First-principles data

pyrochlore Bi2Os2O7 (ε_biax = +0.75% in the (001) plane) was studied in r²SCAN, where its volume equals 13 Å³/atom.